{"formula": "TiF4 adsorbed on amorphous Al2O3 with 7.2 OH per nm²", "case": "coverage 0.90 per nm², intact", "xc": "rev-vdW-DF2//r2SCAN+rVV10", "remark": "not checked against measurements; partly dissociated, with a bond stretched by over 18%; one small patch, and a learned potential made the glass; the surface is metastable, as it has a lower form; a bond of the surface opens", "ΔE_ads (negative means binding) [eV]": -1.40}
{"formula": "CF₃COOH on a-SiO₂ with 2.1 OSiMe3 and 2.1 OH per nm²", "case": "associative (non-dissociative) adsorption at 0.69 nm⁻²", "xc": "rev-vdW-DF2//r2SCAN+rVV10", "remark": "not checked against measurements; one small patch, and a learned potential made the glass; the surface is metastable, as it has a lower form; at best metastable, as a reacted form is lower in r2SCAN+rVV10", "ΔE_ads (negative means binding) [eV]": -0.71}
{"formula": "PH₃ adsorbate on chlorinated P2_1/c HfO₂(-111), 2.3 terminal and 6.9 bridging Cl nm⁻²", "case": "associative (non-dissociative) adsorption at 0.76 nm⁻²", "xc": "RPBE-D3//r2SCAN+rVV10", "remark": "not checked against measurements", "ΔE_ads (negative means binding) [eV]": -0.22}
{"formula": "H₂Se on Si(100)-(2×1) where every dimer carries one OH on one atom and one H on the other, the OH always on the same side of the row", "case": "associative (non-dissociative) adsorption at 0.85 nm⁻²", "xc": "r2SCAN+rVV10", "remark": "not checked against measurements", "ΔE_ads (negative means binding) [eV]": -0.39}
{"formula": "N2 adsorbed on Ru(0001) precovered with 9.8 NH per nm²", "case": "1.02 nm² cell", "xc": "rev-vdW-DF2", "remark": "this method missed its lab check on clean surfaces; the layer rearranges into a higher form than its reference, and a lower one may exist", "binding energy to the surface (negative if bound) [eV]": -0.47, "ΔE_ads relative to the clean surface (positive = weaker adsorption) [eV]": 0.27}
{"formula": "HfCl4 adsorbed on a free sheet of graphene", "case": "coverage 0.77 per nm², intact", "xc": "RPA@PBEsol//r2SCAN+rVV10", "remark": "not checked against measurements", "ΔE_ads (negative means binding) [eV]": -0.42}
{"formula": "NHNH adsorbed on Mo(111)", "xc": "RPBE//rev-vdW-DF2", "remark": "the same calculation in rev-vdW-DF2 missed its lab check", "binding energy to the surface (negative if bound) [eV]": -2.22, "formation energy ΔEf with respect to gaseous NH₃ and H₂ [eV]": 1.03}
{"formula": "atomic Br on the (0001) face of β-Si₃N₄ with 6.0 NH₂ and 6.0 NH per nm²", "case": "areal density of adsorbates: 0.67 nm⁻²", "xc": "RPBE-D3//r2SCAN+rVV10", "remark": "not checked against measurements; a self-trapped state could be lower; the gap nearly closes, so it's sensitive to the cell and method", "ΔE_ads (negative means binding) [eV]": -1.17, "adsorption energy relative to ½ Br₂ [eV]": -0.05}